[DFT-HSE06] Al4In4PNAs6 (I-42m) (remark: doubtful: it includes the strain energy of another functional's geometry): mixing enthalpy with respect to P-4m2 In2Al2PAs3 and P-4m2 In2Al2NAs3 = -6.770 meV per atom